Simulation summary

second transition state in the aqueous cleavage of the Ge-Ge bond of Ge(OH)3-GeH3 (a cluster model of germanium) by OH⁻, 3 further explicit waters, etchant at 1 mol/L, associative path; at this point: Ge-Ge breaks by ωB97M-V/SMD//B3LYP-D4 → Ge-Ge Wiberg bond order (bond to the leaving group) 0.17, intrinsic atomic orbital charge on the central Ge 1.71 e, intrinsic atomic orbital charge on the leaving Ge -0.38 e
CF$_3$COOH adsorbate on non-crystalline HfO$_2$ with an areal density of 6.7 OH groups per nm², coverage 0.84 per nm², reacted: split into C2O2F3 (on Hf) and H (on O), 1 O-H bond opened by ωB97M-V//r²SCAN+rVV10 (remark: not checked against measurements; one small patch, and a learned potential made the glass; other products may be lower) → reactive adsorption energy from the gas (negative if exothermic) -1.76 eV
amorphous Ta2O5, reaction Ta-O + H2O → Ta-OH + H-O of one molecule with one Ta-O bond, at one 2.05 Å bond picked as typical, with the attacked Ta bonded to 6 O, and the leaving O to 3 Ta at angles of 108° and 124° to the bond by r²SCAN+rVV10 (remark: a learned potential made the glass; other bonds change too; rough, as the saddle's unstable mode wasn't resolved; the attacked bond doesn't fully break; a higher saddle may lie on the way) → zero-point correction to the transition-state energy (relative to the free gas and the empty glass) 0.07 eV
gaseous Ni(OMe)2, name: dimethoxonickel by ωB97M-V//ωB97X-D3(BJ) → ground-state spin multiplicity 3
NO$_3$⁻ formation by electron attachment to gas-phase HNO$_3$ with loss of a neutral hydrogen atom, parent molecule: nitric acid by ωB97M-V//ωB97X-D3(BJ) (remark: not checked against measurements) → thermochemical threshold energy at 0 K 0.39 eV
amorphous InGaZnO$_4$ with a low mass density of 5.53 g cm⁻³, Ga atom (bonded to 5 O; 3.78 Å from the defect) at interstitial H (charge -1; as H on metal; nearest metals Ga at 1.6 Å, Zn at 2.0 Å, Ga at 2.6 Å, Zn at 3.1 Å and In at 3.2 Å) by r2SCAN (remark: such values missed their lab check; a learned potential made the glass; usually not the lowest form at this charge) → quadrupole coupling C_Q of ⁷¹Ga 9.4 MHz, field-gradient asymmetry η 0.70
gas-phase ion-pair formation e⁻ + PH2(NEt2) → PH2⁻ + NEt2⁺ (rearranged) + e⁻ by B2GP-PLYP-D3(BJ)//ωB97X-D3(BJ) (remark: not checked against measurements) → thermochemical threshold energy at 0 K 6.66 eV
lone manganese adatom on suspended monolayer 1H-MoTe$_2$ with a molybdenum monovacancy by r²SCAN+rVV10 (remark: this method missed its lab check) → binding energy (at its deepest site, against the free atom, positive if bound) 6.33 eV, energy relative to the free atom (at the transition state for passing through) -1.57 eV, energy relative to bulk Mn (at its deepest site) -2.88 eV, energy relative to bulk Mn (at the transition state for passing through) 1.88 eV, energy relative to an adatom on the pristine sheet (at its deepest site) -5.48 eV, energy relative to an adatom on the pristine sheet (at the transition state for passing through) -0.72 eV
amorphous In-Zn oxide (In:Zn = 1:1), In atom (bonded to 5 O; 2.76 Å from the defect) at interstitial H (charge -1; as H on metal; nearest metals In at 1.7 Å, In at 1.9 Å, In at 2.7 Å, In at 2.8 Å and In at 3.4 Å) by HSE06 on r²SCAN geometries (remark: such values missed their lab check, which had only other elements; a learned potential made the glass; usually not the lowest form at this charge) → quadrupole coupling C_Q of ¹¹⁵In -147 MHz
the aqueous cleavage of the Si-O bond of Si(OH)3-OZr(OH)3 (a cluster model of a silicate of Zr) by H3PO4, 3 further explicit waters, etchant at 1 mol/L, associative path by ωB97M-V/SMD//B3LYP-D4 (remark: this method missed its lab check; the change with temperature is unreliable; the metal has fewer neighbors than in many solids, so may react far more easily than its film; the metal may hold too few waters; forms with a further bridge, which can be much lower, were left out) → Gibbs energy barrier at 80 °C (largest rise from the reactants or any minimum reached first) 69.7 kJ/mol, log10 of the Eyring rate per bond in s⁻¹ (80 °C, 1 mol/L of etchant) 2.6, Gibbs energy barrier at 160 °C (largest rise from the reactants or any minimum reached first) 71.1 kJ/mol, log10 of the Eyring rate per bond in s⁻¹ (160 °C, 1 mol/L of etchant) 4.4
gaseous Mo(O)Me, name: methyloxomolybdenum by B2GP-PLYP-D3(BJ)//ωB97X-D3(BJ) (remark: not checked against measurements; spin-contaminated) → vertical electron affinity 0.93 eV
a-InGaZnO (In:Ga:Zn = 1:2:1), 99 O atoms, quenched, defect-free, sample ID 1 by r2SCAN (remark: not checked against measurements; a learned potential made the glass) → mean initial-state O 1s binding-energy shift (of the 4 bonded to 2 In and 2 Ga, relative to the mean of all) 0.24 eV, mean initial-state O 1s binding-energy shift (of the 3 bonded to 2 In, 1 Ga and 1 Zn, relative to the mean of all) 0.02 eV, mean initial-state O 1s binding-energy shift (of the 14 bonded to 1 In and 2 Ga, relative to the mean of all) 0.15 eV, mean initial-state O 1s binding-energy shift (of the 9 bonded to 1 In, 2 Ga and 1 Zn, relative to the mean of all) 0.11 eV, mean initial-state O 1s binding-energy shift (of the 3 bonded to 1 In and 3 Ga, relative to the mean of all) 0.08 eV, mean initial-state O 1s binding-energy shift (of the 10 bonded to 1 In, 1 Ga and 1 Zn, relative to the mean of all) -0.32 eV